Calculations on KAsP2O8 in P-3 with r2SCAN yield a conduction-band effective mass of 1.40 m_e. Calculations on Pd7Sb in Fm-3m with r2SCAN (remark: metallic, and in good metals electrons carry most of the heat) yield a Wiedemann–Franz electronic thermal conductivity at 300 K of 16 W/m·K, a bulk modulus divided by modulus of rigidity of 5.19, a longitudinal sound velocity of 4.36 km/s, a shear sound velocity of 1.71 km/s, a Debye velocity of 1.93 km/s, a Debye temperature (ΘD) of 231 K and a glass limit of κ_lat of 0.70 W/m·K.